- tetragonal lithium hexafluorotitanate (Li₂TiF₆) (P4₂/mnm): HSE06 magnetization M 0.00 μB per atom